Computed values

With r2SCAN, we obtain for MnFe₂Al₃ (Cmmm, No. 65) a V/N of 13.1 A^3/atom.